| Compound | Space group | Functional | Remark | E_f [eV per atom] |
|---|---|---|---|---|
| NbTiSSe3 | P3m1 | LDA | - | -1.04 |
| Hg3ZnSe3Te | R3m | PBEsol | - | -0.28 |
| VNi | P2/m | LDA | doubtful: it includes the strain energy of another functional's geometry | -0.19 |
| CaMgTl2Br3Cl3 | P1 | MACE-MPA-0 (machine-learned potential) | - | -1.68 |